Compound & Symmetry & System & Functional & Remark & Result \\
\hline
Ba$_{3}$Mn$_{2}$O$_{5}$ & Immm & - & r²SCAN+rVV10 & not the ground state & E$_{form}$ -2.55 eV/atom \\
VHfS$_{3}$Se & P3m1 & - & rVV10 & without LO-TO splitting & highest optical phonon frequency at Γ 333 cm^-1 \\
ordered Ta$_{0.5}$Nb$_{0.5}$PtPd$_{4}$ & C2/m & under uniaxial strain of +1.5% in the [100] direction & CHGNet 0.3.0 (machine-learned potential) & - & softest optical mode frequency at q = 0 (negative if unstable) 15.69 cm^-1 \\
ordered Na$_{0.5}$Li$_{0.5}$O & P$\bar{6}$m2 & - & HISS & - & m$_{e}$* 0.66 m0 \\